wz-CoO(0001) with 5.7 bridging OH nm⁻², as a model of the native oxide on cobalt, reaction [C6H6N]* + Ru(tmm)(CO)3 → [C6H6N]Ru(tmm)(CO)2* + CO (Ru(tmm)(CO)3 = tricarbonyl(trimethylenemethane)ruthenium) at a full inhibitor layer of aniline (bound by aniline + OH* → C6H6N* + H2O; 3.6 per nm²), less one molecule per cell,, 1.40 nm² of surface per supercell | HSE06-D3(BJ)//r2SCAN+rVV10 (remark: not checked against measurements; a higher saddle may lie on the way; from a constrained structure, not a true saddle; the constraint may raise the top) | E_TS relative to the separated reactants 3.07 eV | activation barrier from the adsorbed state 3.82 eV
SiO2(101) in the α-cristobalite phase functionalized with Si-H groups at 4.9 nm⁻², (cyclopentadienyl)tris(dimethylamido)hafnium adsorbed, lateral cell area 1.63 nm², under 10 Pa of gas | transition-state theory on rev-vdW-DF2//r2SCAN+rVV10 (remark: not checked against measurements) | log10(θ) at adsorption-desorption equilibrium for the intact molecule, 250 °C, reactions ignored -10.5
bare ruthenium(0001), reaction [C4H9S]* + AlEt3 → Et* + [C4H9S]AlEt2 (AlEt3 = triethylaluminium) at a full inhibitor layer of butanethiol (bound by BuSH → C4H9S* + ½ H2; 5.7 per nm²), 1.57 nm² of surface per supercell | r2SCAN+rVV10 (remark: not checked against measurements; from a constrained structure, not a true saddle) | E_TS relative to the separated reactants 2.72 eV | activation barrier from the adsorbed state 3.27 eV
hydroxylated monoclinic ZrO2(-111), with 4.5 bridging OH per nm², carrying the product of Ru(C6H6)(chd) → Ru(C6H6)* + chd, H2 adsorbed, 1.33 nm² of surface per supercell | transition-state theory on ωB97M-V//r2SCAN+rVV10 (remark: not checked against measurements) | 150 °C rate constant for desorption as the intact molecule, as log10(k/s⁻¹) 12.9